Computed values

At the HSE06 on r2SCAN geometries level, an O atom (bonded to 1 Ga and 3 Zn; 2.88 Å from the defect) at an O vacancy holding one H (charge +1; as H on metal; the missing O was bonded to 1 Ga and 2 Zn; nearest metals Ga at 1.5 Å, Zn at 2.0 Å, Zn at 2.6 Å, Ga at 2.9 Å and Ga at 2.9 Å) in non-crystalline InGaZnO4 formed by cooling at 3 kelvin per picosecond (remark: such values missed their lab check; a learned potential made the glass; includes a lasting rearrangement of the glass) shows a ¹⁷O quadrupole coupling C_Q (eQV_zz/h) of 2.65 MHz.